DFT results

We ran harmonic transition-state theory on optB88-vdW//rev-vdW-DF2 on the dissociation of Mo(CH2CHCHCH2)3* into Mo(CH2CHCHCH2)2* and CH2CHCHCH2* on the Mo(110) surface precovered with CH2CHCHCH2 at 1.7 nm⁻² (supercell area of 1.75 nm²) (remark: the same calculation in rev-vdW-DF2 missed its lab check on clean surfaces' barriers; the barrier may be far too high, as the path may not begin at the reactant's lowest pose; a lower path, on which other bonds change too, may exist; only an estimate, as no saddle converged; may be too fast, as any rise to the separated fragments isn't counted) and found that its log10(k_1/s⁻¹), forward step, T = 200 °C is -11.6, its log10(k_1/s⁻¹), forward step, T = 300 °C is -7.1 and its log10(k_1/s⁻¹), forward step, T = 400 °C is -4.0.